Q: What does a hydrogen-like model (on r²SCAN's band mass) give for a phosphorus atom occupying a silicon lattice site in Be$_2$GeSiAs$_4$ in I$\bar{4}$, no. 82 (remark: a hydrogen-like estimate)?
A: The E$_C$ − E$_D$ (HSE06) is 0.03 eV and the HSE06 energy separation between the deepest defect level and the nearest band edge is 0.03 eV.

Task: estimate the a hydrogen-like model (on r²SCAN+rVV10's band mass) result for Si on In's site in In2SbAs in P-4m2 (remark: a hydrogen-like estimate).
Answer: E$_C$ − E$_D$ (HSE06) 0.00 eV and HSE06 energy separation between the deepest defect level and the nearest band edge 0.00 eV